Calculated properties

wurtzite GaN in P63mc, Ca on Ga's site next to Sc on Ga's site, charge +1, spin 1, about Cs symmetry, nucleus: Ga with 4 N at 1.92 to 1.96 Å, 1.96 Å from the atom with the most spin, mean of 2 alike by PBEsol on HSE06 geometries (remark: the isotropic part lacks core polarization) → gallium-69 contact hyperfine constant -29.3 MHz, ⁶⁹Ga anisotropic hyperfine parameter b (A∥ = a + 2b) 1.13 MHz